When AuCuSb2 (space group P-3m1) is calculated with PET-OMat-S (machine-learned potential) (remark: without LO-TO splitting), the top zone-centre optical mode is 178 cm-1.
We ran PBEsol on Zn2HgSeTe2 (space group #156) ((0001) plane strained biaxially by -3.6%, remaining dimensions unchanged) (remark: without LO-TO splitting) and found that its top zone-centre optical mode is 232 cm-1.
When TiCaO2Se (space group #25) is calculated with LDA (remark: without LO-TO splitting), the top zone-centre optical mode is 638 cm-1.
When MoOSe (space group #198) is calculated with SevenNet-l3i5 (machine-learned potential) (remark: without LO-TO splitting), the top zone-centre optical mode is 303 cm-1.
We ran PET-OMAD-S (machine-learned potential) on TiSiC2 (space group P3m1) (remark: without LO-TO splitting) and found that its top zone-centre optical mode is 815 cm-1.
When ZnMgSSe (space group #156) is calculated with PBE (remark: without LO-TO splitting), the top zone-centre optical mode is 334 cm-1.
We ran PBE+D3(BJ) on MgNaAs (space group #129) ((001) plane strained biaxially by +2.4%, remaining dimensions unchanged) (remark: without LO-TO splitting) and found that its top zone-centre optical mode is 317 cm-1.
When Cd4Te3Se (space group #215) (+1.5% (111) biaxial strain) is calculated with Stillinger-Weber (force field) (remark: without LO-TO splitting), the top zone-centre optical mode is 224 cm-1.
When NbLaC2 (space group #123) (fixed ScNbC2 cell) is calculated with MACE-MPA-0 (machine-learned potential) (remark: without LO-TO splitting), the top zone-centre optical mode is 672 cm-1.
When Mo2WNbS8 (space group #156) is calculated with GFN1-xTB (tight binding) (remark: without LO-TO splitting), the top zone-centre optical mode is 441 cm-1.
We ran MACE-MPA-0 (machine-learned potential) on CoZrGe2Si2 (space group #160) (remark: without LO-TO splitting) and found that its top zone-centre optical mode is 383 cm-1.
When NbV3C4 (space group #123) is calculated with MACE-MPA-0 (machine-learned potential) (remark: without LO-TO splitting), the top zone-centre optical mode is 657 cm-1.
We ran PBEsol on a sheet of WSe2 (biaxial in-plane strain ε = -0.5%) (remark: without LO-TO splitting) and found that its top zone-centre optical mode is 311 cm-1.
When CuRb5Se3 (space group #189) ((11-20) plane strained biaxially by +3%, remaining dimensions unchanged) is calculated with PBE (remark: without LO-TO splitting), the top zone-centre optical mode is 163 cm-1.
We ran EAM (force field) on PdCo3 (space group #12) (remark: without LO-TO splitting) and found that its top zone-centre optical mode is 283 cm-1.
We ran PET-MAD-S 1.6 (machine-learned potential) on NiSi2 (space group Fm-3m) (at 3 GPa) (remark: without LO-TO splitting) and found that its top zone-centre optical mode is 340 cm-1.